Simulation summary

Crystal  System  Method  Remark  Adsorption energy of the unreacted molecule (negative = exothermic) [eV]  ΔE (separated reactants → separated products) [eV]  Final-state energy before desorption, relative to the separated reactants [eV]  Desorption energy of the product molecule [eV]
α-cristobalite SiO$_2$(101), θ(F) = 4.9 nm⁻²  ligand transfer F* + CH3COOH → CH3COO* + HF, which hands CH3COO to a top Si atom (originally bonded to 3 O and 1 F), in-plane supercell area: 1.63 nm2  ωB97M-V//r2SCAN+rVV10  not checked against measurements  -0.53  0.44  -0.06  0.50